| formula | space group | method | volume [Å3/atom] |
|---|---|---|---|
| MnNi6Ge | Fm-3m, cubic | r²SCAN+rVV10 | 11.0 |